DFT results

Q: What does transition-state theory on ωB97M(2)//PBE0-D3(BJ) give for the gas-phase reaction Mo(acac)3 + H2 → MoH(acac)2 + Hacac (acac: acetylacetonato) (remark: not checked against measurements; the saddle lies below the separated products; oxidative addition wasn't searched)?
A: The log10(k′/s⁻¹), with k′ the pseudo-first-order rate constant at 100 Pa co-reactant and 200 °C is -11.2, the log10(k′/s⁻¹), with k′ the pseudo-first-order rate constant at 100 Pa co-reactant and 300 °C is -8.5 and the log10(k′/s⁻¹), with k′ the pseudo-first-order rate constant at 100 Pa co-reactant and 400 °C is -6.6.

Task: estimate the transition-state theory on ωB97M(2)//PBE0-D3(BJ) result for the gas-phase reaction SiH2(NEt2)2 + HF → SiH2F(NEt2) + HNEt2 (remark: not checked against measurements; the barrier from the reactants' complex may be much higher).
Answer: log10(k′/s⁻¹), with k′ the pseudo-first-order rate constant at 100 Pa co-reactant and 200 °C 0.9, log10(k′/s⁻¹), with k′ the pseudo-first-order rate constant at 100 Pa co-reactant and 300 °C 1.1 and log10(k′/s⁻¹), with k′ the pseudo-first-order rate constant at 100 Pa co-reactant and 400 °C 1.2

Task: estimate the transition-state theory on CCSD(T)//PBE0-D3(BJ) result for the gas-phase reaction SiMe4 + HF → SiMe3F + CH4 (remark: not checked against measurements; the barrier from the reactants' complex may be much higher).
Answer: log10(k′/s⁻¹), with k′ the pseudo-first-order rate constant at 100 Pa co-reactant and 200 °C -14.1, log10(k′/s⁻¹), with k′ the pseudo-first-order rate constant at 100 Pa co-reactant and 300 °C -11.1 and log10(k′/s⁻¹), with k′ the pseudo-first-order rate constant at 100 Pa co-reactant and 400 °C -9.0

Task: estimate the transition-state theory on ωB97M(2)//PBE0-D3(BJ) result for the gas-phase reaction Rh(iPr-amd)(chd) + NH3 → Rh(NH2)(chd) + HiPr-amd (chd: 1,3-cyclohexadiene, iPr-amd: N,N'-diisopropylacetamidinato) (remark: not checked against measurements; the saddle lies below the separated products; the barrier from the reactants' complex may be much higher).
Answer: log10(k′/s⁻¹), with k′ the pseudo-first-order rate constant at 100 Pa co-reactant and 200 °C -4.2, log10(k′/s⁻¹), with k′ the pseudo-first-order rate constant at 100 Pa co-reactant and 300 °C -1.8 and log10(k′/s⁻¹), with k′ the pseudo-first-order rate constant at 100 Pa co-reactant and 400 °C -0.1

Q: What does transition-state theory on ωB97M-V//PBE0-D3(BJ) give for the gas-phase reaction Ga(Me-amd)3 + H2O → Ga(OH)(Me-amd)2 + HMe-amd (Me-amd: N,N'-dimethylacetamidinato) (remark: not checked against measurements; the saddle lies below the separated products; the reactants first form a complex; the barrier from the reactants' complex may be much higher)?
A: The log10(k′/s⁻¹), with k′ the pseudo-first-order rate constant at 100 Pa co-reactant and 200 °C is 4.9, the log10(k′/s⁻¹), with k′ the pseudo-first-order rate constant at 100 Pa co-reactant and 300 °C is 4.1 and the log10(k′/s⁻¹), with k′ the pseudo-first-order rate constant at 100 Pa co-reactant and 400 °C is 3.5.

Task: estimate the transition-state theory on ωB97M(2)//PBE0-D3(BJ) result for the gas-phase reaction V(OiPr)4 + H2O → V(OH)(OiPr)3 + iPrOH (remark: not checked against measurements; the saddle lies below the separated products; the barrier from the reactants' complex may be much higher).
Answer: log10(k′/s⁻¹), with k′ the pseudo-first-order rate constant at 100 Pa co-reactant and 200 °C -0.4, log10(k′/s⁻¹), with k′ the pseudo-first-order rate constant at 100 Pa co-reactant and 300 °C 0.1 and log10(k′/s⁻¹), with k′ the pseudo-first-order rate constant at 100 Pa co-reactant and 400 °C 0.4

Task: estimate the transition-state theory on ωB97M(2)//PBE0-D3(BJ) result for the gas-phase reaction ZrCp2Me2 + H2O → ZrCpMe2(OH) + CpH (remark: not checked against measurements; the barrier from the reactants' complex may be much higher).
Answer: log10(k′/s⁻¹), with k′ the pseudo-first-order rate constant at 100 Pa co-reactant and 200 °C -9.4, log10(k′/s⁻¹), with k′ the pseudo-first-order rate constant at 100 Pa co-reactant and 300 °C -7.2 and log10(k′/s⁻¹), with k′ the pseudo-first-order rate constant at 100 Pa co-reactant and 400 °C -5.7

Task: estimate the transition-state theory on CCSD(T)//PBE0-D3(BJ) result for the gas-phase reaction VOCl3 + H2O → VOCl2(OH) + HCl (remark: not checked against measurements; the barrier from the reactants' complex may be much higher).
Answer: log10(k′/s⁻¹), with k′ the pseudo-first-order rate constant at 100 Pa co-reactant and 200 °C -4.0, log10(k′/s⁻¹), with k′ the pseudo-first-order rate constant at 100 Pa co-reactant and 300 °C -2.8 and log10(k′/s⁻¹), with k′ the pseudo-first-order rate constant at 100 Pa co-reactant and 400 °C -1.9